Simulation summary

According to r2SCAN+D3(BJ), C3H6NSb in C2/c, monoclinic (pressure: 4 GPa) has a lowest ω_opt(Γ) (< 0 if imaginary) of 39.25 cm-1. At the hybrid DFT (HSE06) level, RuNi3Al4 in P4/mmm, tetragonal shows a lowest ω_opt(Γ) (< 0 if imaginary) of 157.8 cm-1. At the EAM (force field) level, Pt5Ni4Cu in P4/mmm, tetragonal shows a lowest ω_opt(Γ) (< 0 if imaginary) of 40.93 cm-1. At the DFT-PBEsol level, HfIrAg in Cmcm, orthorhombic shows a lowest ω_opt(Γ) (< 0 if imaginary) of 59.95 cm-1. According to SevenNet-l3i5 (machine-learned potential), CuMgAlSe3 in Cm, monoclinic has a lowest ω_opt(Γ) (< 0 if imaginary) of 56.60 cm-1. At the MACE-MPA-0 (machine-learned potential) level, HfNb4CN4 in R3m shows a lowest ω_opt(Γ) (< 0 if imaginary) of 20.79 cm-1. According to DFT-PBEsol, NaZr2Cl6 in P-31m, trigonal has a lowest ω_opt(Γ) (< 0 if imaginary) of -146.1 cm-1. According to DFT-PBEsol, Ta4Os2NiPdSn4 in I-4 has a lowest ω_opt(Γ) (< 0 if imaginary) of 90.90 cm-1. According to PET-OMat-S (machine-learned potential), Nd2MnRePb2 in P-4m2 has a lowest ω_opt(Γ) (< 0 if imaginary) of 31.65 cm-1. At the SevenNet-l3i5 (machine-learned potential) level, Au2PdIn in I4/mmm shows a lowest ω_opt(Γ) (< 0 if imaginary) of 44.03 cm-1. According to PET-OMat-S (machine-learned potential), In2Al3As4Sb in Imm2, orthorhombic has a lowest ω_opt(Γ) (< 0 if imaginary) of 41.22 cm-1. According to PET-OMat-S+D3(BJ) (machine-learned potential), AlSc6InN8 in C2/m, monoclinic has a lowest ω_opt(Γ) (< 0 if imaginary) of -64.25 cm-1. According to DFT-PBEsol, MgHg3S4 in P-43m, cubic has a lowest ω_opt(Γ) (< 0 if imaginary) of 20.30 cm-1. At the DFT-PBEsol level, Cs4Ge2Cl4IBr3 in Amm2, orthorhombic shows a lowest ω_opt(Γ) (< 0 if imaginary) of -98.99 cm-1 and a refractive index at a wavelength of 193 nm of 1.909. At the DFT-PBEsol level, Fe4PtPd2Ni3 in P4mm shows a lowest ω_opt(Γ) (< 0 if imaginary) of 53.74 cm-1. At the PET-OMAD-S (machine-learned potential) level, BaCd2P2 in P-3m1, trigonal (biaxial ε_∥ = -3%, (11-20) plane) shows a lowest ω_opt(Γ) (< 0 if imaginary) of 71.86 cm-1.